Relaxed structures from a DFT study of a Si vacancy near the interface of SiO2 on Si0.75Ge0.25(001) strained to Si

They can include metastable forms and reference structures, such as a clean host or a free molecule. Learned potentials proposed many of the starting structures, and made any amorphous part.

A periodic cell (Ge20H6O69Si112, charge +2), relaxed in r2SCAN:
207
Lattice="10.8886 0 0 0 10.8886 0 0.5327 0.1803 30.2467" pbc="T T T"
O 2.817 8.202 0.169
O 8.332 2.715 0.261
Si 4.412 4.123 0.625
Si 1.657 7.104 0.587
Si 3.938 9.328 0.622
Si 1.28 1.286 0.706
Si 9.146 9.115 0.749
Si 7.252 1.57 0.757
Si 9.45 3.785 0.831
Si 7.455 7.385 0.765
Si 2.817 5.421 1.844
Si 5.58 8.214 1.946
Si 2.828 0.047 1.969
Si 8.329 5.529 1.971
Si 0.102 8.207 1.971
Si 5.688 2.779 2.053
Si 8.292 10.861 2.105
Si 0.049 2.614 2.184
Si 4.215 1.417 3.318
Si 1.508 4.075 3.315
Si 4.199 6.782 3.258
Si 1.477 9.562 3.343
Si 7.004 4.153 3.4
Si 9.706 6.81 3.377
Si 6.85 9.56 3.409
Si 9.615 1.291 3.527
Si 2.88 2.768 4.718
Ge 5.536 5.454 4.735
Si 2.872 8.181 4.665
Si 8.298 8.194 4.707
Ge 5.502 0.032 4.79
Si 8.316 2.769 4.8
Ge 0.144 5.412 4.765
Ge 0.127 10.825 4.838
Ge 1.518 1.398 6.147
Ge 1.543 6.818 6.14
Ge 6.944 6.849 6.133
Si 4.149 9.526 6.148
Ge 6.908 1.423 6.182
Si 4.2 4.091 6.153
Si 9.685 4.067 6.198
Si 9.61 9.479 6.181
Si 8.281 5.444 7.535
Si 5.547 8.187 7.535
Si 10.999 8.174 7.546
Si 11.019 2.714 7.581
Si 5.551 2.781 7.572
Si 2.892 5.456 7.562
Si 2.827 10.877 7.552
Si 8.317 10.894 7.552
Si 9.734 6.714 8.839
Si 6.823 9.647 8.826
Si 4.166 1.405 8.854
Si 9.63 1.363 8.944
Si 1.539 4.058 8.88
Si 6.962 4.102 8.927
Si 4.223 6.851 8.936
Si 1.464 9.508 8.913
Si 2.888 2.744 10.311
Si 8.302 2.751 10.308
Ge 11.024 5.394 10.312
Ge 5.707 5.577 10.311
Si 2.85 8.206 10.289
Ge 10.865 10.733 10.316
Ge 5.513 10.937 10.311
Si 9.336 9.21 11.613
Ge 1.479 1.317 11.671
Ge 6.895 1.436 11.725
Si 4.284 4.131 11.683
Si 9.661 4.055 11.724
Ge 1.529 6.796 11.695
Ge 7.246 7.099 11.652
Si 4.152 9.573 11.701
Si 10.885 8.064 12.997
Si 5.61 8.282 12.98
Si 8.178 10.766 12.97
Si 11.042 2.699 13.053
Si 2.936 5.432 13.068
Si 8.379 5.484 13.084
Si 2.84 10.91 13.14
Si 5.537 2.808 13.165
Si 9.611 1.239 14.209
Si 4.324 6.869 14.343
Si 1.393 9.426 14.281
Si 1.568 4.052 14.401
Si 6.976 4.173 14.478
Si 9.659 6.791 14.549
Si 6.859 9.544 14.479
Si 4.177 1.435 14.556
Si 8.374 2.642 15.633
Si 2.817 8.146 15.636
Si 10.895 10.737 15.589
Ge 11.099 5.383 15.826
Si 8.263 8.22 15.825
Ge 5.796 5.754 15.856
Ge 5.544 10.934 15.927
Si 3.026 2.98 15.95
O 1.071 0.894 16.266
Si 10.067 3.582 16.956
Si 7.287 1.188 17.136
Si 4.217 4.612 17.094
Si 1.822 6.58 17.103
Si 3.918 9.601 17.078
Si 9.412 9.768 17.112
Si 0.81 1.986 17.444
O 2.313 2.622 17.434
Ge 6.943 7.194 17.535
O 3.036 5.622 17.635
O 8.365 10.936 17.617
H 2.957 10.507 17.764
H 9.568 3.956 18.288
O 6.823 2.056 18.423
O 5.032 4.007 18.355
O 1.104 7.269 18.382
O 9.978 8.99 18.431
Si 5.309 8.573 18.617
O 11.205 1.181 18.75
Si 6.335 3.434 19.124
O 7.561 4.503 19.153
O 9.614 6.432 19.172
Si 10.646 7.697 19.17
Si 8.038 6.044 19.411
O 5.888 9.887 19.422
O 4.736 7.539 19.752
Si 10.943 1.242 20.352
O 5.865 3.119 20.612
O 9.354 1.192 20.714
O 11.075 8.154 20.652
O 0.705 2.623 20.839
Si 5.639 10.428 20.945
O 4.655 0.812 21.02
O 7.782 6.353 20.987
O 0.729 10.789 20.972
O 3.279 3.007 21.228
Si 4.561 7.678 21.372
Si 4.725 2.366 21.477
O 7.061 10.891 21.519
O 1.595 4.988 21.622
Si 10.958 9.453 21.621
O 3.039 7.284 21.73
Si 8.607 0.262 21.831
Si 1.793 3.368 21.771
O 4.946 9.208 21.763
O 9.375 9.725 21.854
O 5.531 6.675 22.171
Si 7.027 6.127 22.42
Si 2.331 6.085 22.558
O 7.005 4.567 22.867
O 5.223 2.548 23.005
O 0.801 9.168 23.019
O 8.723 0.975 23.266
O 1.516 2.821 23.262
O 3.478 5.258 23.347
O 7.696 6.991 23.612
O 1.34 6.697 23.669
Si 6.22 3.521 23.841
H 1.959 3.221 24.017
Si 0.666 8.067 24.193
O 10.017 7.758 24.489
Si 8.092 1.218 24.727
O 7.218 2.58 24.691
O 5.355 4.39 24.9
Si 3.926 5.132 24.885
Si 8.582 7.235 24.945
O 7.186 10.815 25.149
O 2.762 4.206 25.545
O 1.357 8.617 25.528
O 4.038 6.587 25.568
O 9.328 1.438 25.748
O 8.719 5.826 25.753
O 7.958 8.379 25.918
O 5.436 8.844 25.951
Si 6.882 9.569 26.148
H 2.812 10.617 26.089
O 0.757 2.703 26.387
Si 4.539 7.68 26.653
Si 2.141 9.449 26.667
Si 2.034 3.579 26.84
Si 10.154 2.247 26.866
O 9.354 3.619 27.224
Si 8.962 5.197 27.223
O 3.25 8.423 27.301
O 3.104 2.632 27.596
O 5.275 4.175 27.663
O 6.926 10.196 27.654
O 1.627 4.8 27.813
O 5.399 6.858 27.77
O 1.09 9.963 27.797
O 10.17 6.04 27.94
O 5.373 1.469 27.978
O 10.349 1.21 28.111
O 7.6 5.372 28.073
Si 4.562 2.837 28.251
Si 6.016 5.468 28.326
Si 6.155 0.25 28.711
Si 0.578 5.547 28.777
Si 11.02 10.787 28.796
O 9.91 9.771 29.429
O 1.375 6.752 29.513
O 5.102 10.219 29.543
H 7.704 7.326 29.58
O 7.219 0.943 29.712
O 4.423 3.125 29.85
O 10.933 4.478 29.866
O 5.762 5.389 29.943
H 2.345 2.429 29.988
O 0.953 0.356 30.117

A periodic cell (Ge20H6O69Si112, charge +2), relaxed in HSE06:
207
Lattice="10.8886 0 0 0 10.8886 0 0.5327 0.1803 30.2467" pbc="T T T"
O 2.825 8.192 0.194
O 8.328 2.715 0.288
Si 4.417 4.127 0.633
Si 1.666 7.095 0.604
Si 3.943 9.318 0.641
Si 1.285 1.272 0.718
Si 7.252 1.566 0.77
Si 7.468 7.381 0.79
Si 9.157 9.113 0.763
Si 9.45 3.78 0.852
Si 2.827 5.419 1.858
Si 2.824 0.03 1.984
Si 8.33 5.522 1.991
Si 0.105 8.197 1.978
Si 5.586 8.206 1.958
Si 5.684 2.772 2.058
Si 8.294 10.857 2.111
Si 0.053 2.604 2.19
Si 4.211 1.41 3.322
Si 1.515 4.066 3.319
Si 4.204 6.778 3.27
Si 7.002 4.144 3.408
Si 9.71 6.804 3.385
Si 1.476 9.549 3.354
Si 6.854 9.555 3.412
Si 9.616 1.284 3.533
Si 2.881 2.761 4.72
Ge 5.534 5.445 4.742
Si 2.873 8.173 4.669
Si 8.301 8.189 4.701
Si 8.317 2.761 4.801
Ge 0.148 5.402 4.764
Ge 0.127 10.818 4.843
Ge 5.5 10.914 4.789
Ge 1.548 6.805 6.142
Ge 6.948 6.847 6.128
Si 4.143 9.523 6.148
Ge 1.518 1.394 6.151
Ge 6.903 1.418 6.183
Si 4.197 4.083 6.159
Si 9.689 4.056 6.199
Si 9.606 9.469 6.179
Si 8.27 5.425 7.523
Si 5.532 8.17 7.523
Si 11.008 8.18 7.536
Si 8.33 10.897 7.544
Si 11.018 2.707 7.583
Si 5.548 2.778 7.572
Si 2.894 5.446 7.566
Si 2.824 10.872 7.552
Si 4.163 1.402 8.849
Si 9.794 6.645 8.785
Si 6.759 9.705 8.771
Si 9.631 1.359 8.948
Si 1.542 4.048 8.878
Si 6.959 4.094 8.927
Si 4.219 6.844 8.938
Si 1.464 9.505 8.914
Si 2.889 2.737 10.308
Si 8.3 2.746 10.304
Ge 11.04 5.377 10.329
Ge 5.716 5.581 10.309
Si 2.847 8.201 10.285
Ge 10.853 10.716 10.316
Ge 5.499 10.948 10.328
Ge 7.267 7.119 11.64
Si 9.32 9.19 11.615
Ge 1.474 1.306 11.661
Ge 6.899 1.438 11.733
Si 9.654 4.047 11.722
Si 4.287 4.13 11.674
Ge 1.533 6.8 11.703
Si 4.143 9.566 11.699
Si 11.04 2.693 13.041
Si 10.88 8.066 12.999
Si 5.611 8.284 12.967
Si 8.179 10.757 12.968
Si 2.942 5.427 13.063
Si 8.38 5.488 13.072
Si 2.837 10.906 13.136
Si 5.53 2.81 13.163
Si 9.615 1.234 14.196
Si 4.328 6.87 14.328
Si 1.392 9.426 14.279
Si 1.567 4.044 14.382
Si 4.168 1.433 14.548
Si 6.974 4.178 14.461
Si 9.653 6.79 14.541
Si 6.852 9.542 14.471
Si 8.37 2.637 15.603
Si 2.821 8.142 15.624
Si 10.891 10.736 15.581
Ge 11.101 5.379 15.8
Ge 5.796 5.758 15.846
Si 8.248 8.212 15.813
Si 3.016 2.978 15.938
Ge 5.538 10.932 15.916
O 1.057 0.88 16.281
Si 10.059 3.581 16.921
Si 7.287 1.19 17.111
Si 4.212 4.608 17.07
Si 1.821 6.574 17.082
Si 3.919 9.594 17.071
Si 9.399 9.762 17.083
Si 0.797 1.991 17.437
O 2.297 2.624 17.414
Ge 6.936 7.191 17.534
O 3.035 5.619 17.613
O 8.36 10.935 17.584
H 2.954 10.5 17.744
H 9.546 3.974 18.242
O 5.036 4.005 18.324
O 6.825 2.066 18.392
O 1.09 7.259 18.353
O 9.97 8.976 18.391
Si 5.305 8.575 18.619
O 11.191 1.224 18.759
Si 6.33 3.433 19.102
O 7.555 4.5 19.145
Si 10.639 7.696 19.144
O 9.608 6.433 19.169
Si 8.037 6.037 19.409
O 5.88 9.887 19.422
O 4.738 7.546 19.757
Si 10.931 1.263 20.36
O 5.846 3.113 20.583
O 11.077 8.174 20.614
O 9.346 1.208 20.729
O 0.691 2.636 20.865
Si 5.632 10.431 20.942
O 4.646 0.811 21.012
O 7.784 6.337 20.984
O 0.717 10.803 20.96
O 3.267 3.004 21.228
Si 4.569 7.685 21.376
Si 4.715 2.365 21.46
O 7.053 10.898 21.513
O 1.597 4.989 21.648
Si 10.948 9.461 21.591
O 3.053 7.277 21.734
Si 8.6 0.259 21.826
Si 1.79 3.371 21.787
O 4.94 9.216 21.762
O 9.364 9.723 21.815
O 5.553 6.702 22.178
Si 7.038 6.13 22.421
Si 2.338 6.092 22.571
O 6.988 4.574 22.871
O 5.22 2.549 22.982
O 0.78 9.172 22.991
O 8.723 0.934 23.276
O 1.524 2.817 23.274
O 3.48 5.269 23.363
O 7.731 6.978 23.609
O 1.349 6.721 23.671
Si 6.21 3.513 23.829
H 1.958 3.217 24.032
Si 0.671 8.091 24.183
O 10.032 7.772 24.512
Si 8.089 1.212 24.725
O 7.216 2.569 24.66
O 5.339 4.355 24.902
Si 3.926 5.123 24.896
Si 8.597 7.241 24.951
O 7.182 10.821 25.173
O 1.377 8.671 25.494
O 2.751 4.215 25.558
O 4.062 6.571 25.582
O 9.323 1.455 25.741
O 8.738 5.841 25.768
O 7.957 8.385 25.91
O 5.44 8.837 25.971
H 2.839 10.638 26.128
Si 6.881 9.569 26.161
O 0.761 2.697 26.4
Si 4.541 7.671 26.664
Si 2.15 9.461 26.666
Si 10.154 2.246 26.864
Si 2.034 3.577 26.852
O 9.362 3.622 27.225
Si 8.971 5.2 27.231
O 3.242 8.411 27.289
O 3.113 2.639 27.6
O 5.294 4.166 27.678
O 6.916 10.194 27.668
O 1.62 4.785 27.834
O 5.392 6.85 27.788
O 1.088 9.958 27.793
O 5.366 1.465 28.01
O 10.175 6.033 27.962
O 10.342 1.195 28.097
O 7.605 5.378 28.073
Si 4.565 2.84 28.265
Si 6.024 5.465 28.336
Si 6.155 0.246 28.731
Si 0.579 5.537 28.798
Si 11.021 10.783 28.792
O 9.923 9.767 29.444
O 1.386 6.733 29.536
H 7.722 7.311 29.607
O 5.114 10.215 29.573
O 7.22 0.94 29.728
O 4.412 3.143 29.857
O 10.93 4.479 29.892
H 2.386 2.417 30.026
O 5.775 5.383 29.952
O 0.958 0.368 30.102

A periodic cell (Ge20H6O69Si112, charge +1, net moment 1 μB), relaxed in HSE06:
207
Lattice="10.8886 0 0 0 10.8886 0 0.5327 0.1803 30.2467" pbc="T T T"
O 2.827 8.195 0.187
O 8.33 2.717 0.283
Si 4.42 4.128 0.637
Si 1.669 7.098 0.608
Si 3.946 9.32 0.645
Si 1.288 1.276 0.716
Si 7.254 1.569 0.774
Si 7.471 7.384 0.789
Si 9.159 9.114 0.764
Si 9.45 3.782 0.853
Si 2.831 5.422 1.859
Si 2.826 0.035 1.982
Si 8.334 5.527 1.99
Si 0.107 8.2 1.979
Si 5.592 8.209 1.958
Si 5.686 2.774 2.059
Si 8.296 10.857 2.109
Si 0.058 2.606 2.186
Si 4.213 1.412 3.325
Si 1.518 4.068 3.318
Si 4.212 6.782 3.266
Si 7.005 4.152 3.403
Si 9.714 6.806 3.389
Si 1.478 9.552 3.351
Si 6.857 9.559 3.418
Si 9.62 1.285 3.527
Si 2.883 2.764 4.723
Ge 5.537 5.447 4.742
Si 2.88 8.177 4.66
Si 8.304 8.191 4.709
Ge 5.503 0.034 4.795
Si 8.32 2.766 4.787
Ge 0.158 5.402 4.769
Ge 0.132 10.824 4.84
Ge 1.561 6.816 6.136
Ge 6.947 6.843 6.134
Si 4.145 9.52 6.146
Ge 1.521 1.396 6.156
Ge 6.915 1.432 6.177
Si 4.199 4.086 6.162
Si 9.686 4.052 6.191
Si 9.614 9.48 6.18
Si 8.293 5.429 7.517
Si 5.542 8.19 7.522
Si 11.014 8.166 7.521
Si 8.311 10.899 7.533
Si 11.016 2.707 7.587
Si 5.554 2.784 7.574
Si 2.9 5.452 7.57
Si 2.827 10.871 7.557
Si 9.714 6.74 8.812
Si 6.863 9.609 8.816
Si 9.624 1.347 8.943
Si 4.179 1.394 8.854
Si 1.53 4.063 8.883
Si 6.969 4.109 8.924
Si 4.235 6.852 8.937
Si 1.455 9.5 8.91
Si 2.889 2.739 10.304
Si 8.299 2.745 10.302
Ge 11.006 5.411 10.305
Ge 5.748 5.611 10.32
Si 2.848 8.202 10.283
Ge 10.824 10.686 10.32
Ge 5.528 10.916 10.301
Si 9.27 9.14 11.637
Ge 1.461 1.293 11.65
Ge 6.894 1.424 11.723
Si 4.298 4.141 11.668
Si 9.652 4.059 11.713
Ge 1.522 6.796 11.694
Ge 7.309 7.161 11.681
Si 4.156 9.567 11.691
Si 11.036 2.695 13.029
Si 10.878 8.063 13.006
Si 5.601 8.277 12.983
Si 8.177 10.756 12.977
Si 2.938 5.428 13.059
Si 8.372 5.479 13.088
Si 2.837 10.901 13.127
Si 5.531 2.805 13.157
Si 9.612 1.237 14.195
Si 4.313 6.877 14.335
Si 1.39 9.422 14.279
Si 1.564 4.041 14.375
Si 4.164 1.431 14.542
Si 6.976 4.166 14.465
Si 9.659 6.778 14.547
Si 6.841 9.547 14.479
Si 8.368 2.63 15.613
Si 2.809 8.141 15.638
Si 10.889 10.736 15.575
Ge 11.107 5.373 15.808
Ge 5.786 5.749 15.842
Si 8.248 8.21 15.81
Si 3.013 2.977 15.932
Ge 5.533 10.938 15.924
O 1.058 0.867 16.292
Si 10.057 3.577 16.924
Si 7.288 1.183 17.117
Si 4.21 4.604 17.067
Si 1.822 6.566 17.091
Si 3.916 9.596 17.077
Si 9.397 9.757 17.077
Si 0.797 1.99 17.432
O 2.296 2.623 17.413
Ge 6.93 7.187 17.522
O 3.04 5.617 17.627
O 8.357 10.924 17.596
H 2.957 10.491 17.776
O 5.031 3.99 18.324
H 9.56 3.963 18.255
O 6.833 2.057 18.407
O 1.092 7.244 18.371
O 9.978 8.975 18.39
Si 5.307 8.571 18.612
O 11.197 1.228 18.766
Si 6.328 3.428 19.099
Si 10.637 7.693 19.142
O 7.549 4.499 19.153
O 9.6 6.434 19.175
Si 8.026 6.041 19.399
O 5.886 9.879 19.43
O 4.739 7.547 19.761
Si 10.929 1.263 20.358
O 5.843 3.113 20.585
O 11.068 8.171 20.618
O 9.344 1.207 20.73
O 0.683 2.634 20.88
Si 5.633 10.426 20.942
O 4.646 0.807 21.017
O 7.777 6.34 20.982
O 0.714 10.803 20.964
O 3.263 2.996 21.234
Si 4.569 7.686 21.374
Si 4.715 2.362 21.458
O 7.05 10.898 21.522
O 1.598 4.988 21.644
Si 10.945 9.46 21.59
O 3.052 7.282 21.737
Si 8.598 0.26 21.827
Si 1.789 3.37 21.79
O 4.942 9.214 21.77
O 9.363 9.725 21.825
O 5.546 6.697 22.183
Si 7.035 6.13 22.416
Si 2.335 6.094 22.567
O 6.99 4.573 22.871
O 5.219 2.549 22.983
O 0.783 9.174 22.99
O 8.722 0.943 23.275
O 1.525 2.829 23.284
O 3.475 5.271 23.363
O 7.724 6.978 23.61
O 1.339 6.718 23.665
Si 6.208 3.515 23.827
H 1.964 3.236 24.035
Si 0.667 8.091 24.177
O 10.026 7.781 24.502
Si 8.089 1.215 24.725
O 7.212 2.571 24.663
O 5.338 4.361 24.897
Si 3.925 5.127 24.895
Si 8.594 7.244 24.946
O 7.184 10.822 25.171
O 1.374 8.663 25.492
O 2.751 4.218 25.557
O 4.061 6.576 25.577
O 9.325 1.46 25.738
O 8.747 5.844 25.763
O 7.955 8.386 25.908
O 5.44 8.839 25.971
H 2.835 10.633 26.116
Si 6.881 9.572 26.163
O 0.762 2.699 26.4
Si 4.541 7.673 26.664
Si 2.146 9.46 26.663
Si 10.155 2.249 26.865
Si 2.034 3.58 26.853
O 9.363 3.626 27.218
Si 8.976 5.205 27.229
O 3.241 8.413 27.284
O 3.117 2.643 27.594
O 5.299 4.167 27.671
O 6.918 10.198 27.666
O 1.62 4.791 27.829
O 5.391 6.849 27.783
O 1.082 9.961 27.782
O 5.366 1.465 28.003
O 10.18 6.038 27.955
O 10.34 1.194 28.092
O 7.605 5.383 28.06
Si 4.569 2.842 28.264
Si 6.026 5.465 28.336
Si 6.155 0.25 28.734
Si 0.581 5.541 28.8
Si 11.021 10.783 28.793
O 9.925 9.768 29.44
O 1.39 6.735 29.533
H 7.724 7.317 29.604
O 5.114 10.215 29.567
O 7.221 0.949 29.722
O 4.416 3.148 29.852
O 10.925 4.478 29.881
O 5.78 5.381 29.947
H 2.383 2.415 30.013
O 0.966 0.37 30.092

A periodic cell (Ge20H6O69Si112, charge -1, net moment 1 μB), relaxed in HSE06:
207
Lattice="10.8886 0 0 0 10.8886 0 0.5327 0.1803 30.2467" pbc="T T T"
O 2.838 8.23 0.196
O 8.338 2.754 0.296
Si 1.684 7.133 0.643
Si 1.308 1.326 0.749
Si 4.44 4.167 0.676
Si 3.955 9.354 0.677
Si 7.267 1.607 0.812
Si 7.493 7.441 0.824
Si 9.184 9.173 0.819
Si 9.452 3.821 0.886
Si 2.851 5.463 1.899
Si 2.838 0.074 2.01
Si 8.348 5.575 2.02
Si 0.127 8.24 2.016
Si 5.607 8.254 1.992
Si 5.708 2.818 2.1
Si 8.317 0.031 2.165
Si 0.06 2.644 2.217
Si 4.236 6.829 3.314
Si 4.231 1.448 3.356
Si 1.524 4.108 3.354
Si 7.023 4.207 3.447
Si 9.729 6.849 3.428
Si 1.49 9.596 3.388
Si 6.879 9.6 3.455
Si 9.624 1.369 3.602
Si 2.899 2.803 4.745
Si 2.894 8.223 4.698
Ge 5.533 0.08 4.825
Ge 0.17 5.45 4.811
Ge 5.569 5.502 4.803
Si 8.323 8.233 4.754
Si 8.341 2.876 4.877
Ge 0.137 10.868 4.876
Ge 1.528 1.449 6.18
Ge 6.952 1.475 6.21
Si 4.216 4.119 6.191
Ge 1.57 6.869 6.174
Ge 6.982 6.897 6.216
Si 9.638 9.515 6.23
Si 4.175 9.559 6.171
Si 9.679 4.204 6.318
Si 5.592 2.832 7.594
Si 11.014 2.759 7.601
Si 2.904 5.48 7.585
Si 0.157 8.202 7.572
Si 5.559 8.249 7.564
Si 2.867 10.93 7.554
Si 8.306 10.924 7.566
Si 8.372 5.65 7.731
Si 4.204 1.438 8.873
Si 9.667 1.356 8.949
Si 1.521 4.103 8.907
Si 7.003 4.162 8.948
Si 4.252 6.86 8.948
Si 1.507 9.568 8.899
Si 6.936 9.583 8.902
Si 9.698 7.138 9.17
Si 8.313 2.74 10.294
Si 2.878 2.753 10.29
Ge 10.996 5.441 10.293
Si 2.848 8.203 10.277
Ge 10.847 10.675 10.339
Ge 5.508 10.913 10.274
Ge 5.706 5.569 10.358
Si 9.245 8.83 11.239
Ge 1.479 1.29 11.611
Ge 6.918 1.365 11.694
Si 4.285 4.086 11.663
Si 9.648 4.061 11.708
Ge 1.558 6.749 11.697
Ge 7.224 7.065 11.672
Si 4.168 9.54 11.689
Si 8.215 10.552 12.753
Si 10.822 8.008 12.888
Si 11.018 2.648 12.994
Si 5.552 8.173 12.982
Si 5.527 2.732 13.131
Si 2.939 5.365 13.067
Si 8.288 5.408 13.081
Si 2.814 10.863 13.098
Si 9.584 1.1 14.057
Si 1.334 9.362 14.204
Si 1.538 3.987 14.359
Si 4.263 6.833 14.356
Si 6.858 9.485 14.38
Si 4.151 1.374 14.517
Si 6.963 4.07 14.46
Si 9.629 6.727 14.475
Si 8.355 2.49 15.519
Si 10.853 10.675 15.515
Si 2.736 8.094 15.618
Ge 11.071 5.336 15.77
Ge 5.767 5.681 15.824
Si 8.235 8.158 15.756
Si 2.998 2.924 15.906
Ge 5.552 10.87 15.856
O 1.011 0.795 16.273
Si 10.015 3.503 16.828
Si 4.186 4.552 17.05
Si 3.905 9.551 17.015
Si 9.374 9.696 17.03
Si 7.288 1.11 17.076
Si 1.785 6.511 17.075
Si 0.763 1.947 17.38
O 2.269 2.558 17.386
Ge 6.908 7.149 17.481
O 3.011 5.565 17.612
O 8.34 10.85 17.605
H 2.996 10.484 17.735
H 9.456 3.858 18.146
O 4.993 3.938 18.331
O 6.833 2.024 18.354
O 1.082 7.163 18.394
O 9.977 8.921 18.351
Si 5.287 8.537 18.568
O 11.175 1.23 18.752
Si 6.315 3.38 19.058
Si 10.616 7.642 19.114
O 7.521 4.468 19.153
O 9.578 6.386 19.172
Si 7.993 6.017 19.364
O 5.854 9.847 19.413
O 4.721 7.524 19.746
Si 10.915 1.244 20.334
O 5.855 3.045 20.559
O 11.029 8.137 20.602
O 9.332 1.195 20.726
O 0.681 2.594 20.904
Si 5.615 10.395 20.918
O 0.69 10.774 20.933
O 4.622 0.771 21.029
O 7.756 6.327 20.962
O 3.268 2.982 21.23
Si 4.718 2.332 21.44
Si 4.557 7.662 21.35
O 7.032 10.876 21.504
Si 10.92 9.432 21.557
O 1.589 4.958 21.662
O 3.039 7.259 21.73
Si 8.579 0.244 21.81
Si 1.792 3.339 21.793
O 4.932 9.187 21.764
O 9.343 9.709 21.82
O 5.529 6.679 22.178
Si 7.026 6.124 22.394
Si 2.324 6.079 22.566
O 6.984 4.567 22.858
O 5.219 2.538 22.969
O 0.768 9.158 22.96
O 8.703 0.925 23.263
O 1.554 2.802 23.296
O 3.465 5.269 23.375
O 7.711 6.967 23.601
O 1.325 6.711 23.661
Si 6.203 3.509 23.81
H 1.985 3.231 24.038
Si 0.654 8.091 24.159
O 10.011 7.789 24.487
O 7.213 2.575 24.649
Si 8.098 1.225 24.719
O 5.335 4.35 24.888
Si 3.933 5.136 24.901
Si 8.58 7.25 24.937
O 7.197 10.84 25.194
O 1.361 8.672 25.471
O 2.758 4.247 25.583
O 4.095 6.591 25.567
O 9.348 1.498 25.709
O 8.748 5.861 25.766
O 7.943 8.396 25.899
O 5.437 8.872 25.997
H 2.827 10.628 26.106
Si 6.886 9.593 26.188
O 0.778 2.729 26.422
Si 4.545 7.687 26.671
Si 2.128 9.46 26.655
Si 10.163 2.273 26.864
Si 2.051 3.607 26.886
O 9.363 3.648 27.211
Si 8.988 5.23 27.238
O 3.222 8.406 27.267
O 3.141 2.67 27.615
O 5.321 4.192 27.681
O 6.933 10.223 27.687
O 5.396 6.869 27.788
O 1.063 9.97 27.764
O 1.638 4.817 27.859
O 10.204 6.058 27.946
O 5.388 1.491 28.024
O 10.332 1.205 28.074
O 7.619 5.418 28.068
Si 4.593 2.87 28.293
Si 6.04 5.491 28.358
Si 6.173 0.275 28.769
Si 0.592 5.57 28.83
Si 11.04 10.817 28.802
O 9.955 9.823 29.484
O 1.4 6.764 29.558
H 7.759 7.382 29.633
O 5.124 10.238 29.582
O 7.238 0.977 29.75
O 4.448 3.186 29.872
O 10.912 4.506 29.888
O 1.039 0.446 30.037
O 5.794 5.415 29.961
H 2.411 2.504 30.09
